Calculated properties

Compound  Symmetry  Theory  Hole effective mass (harmonic mean over directions) [m_0]
Li3AsS3Te  R3m  TASK  1.988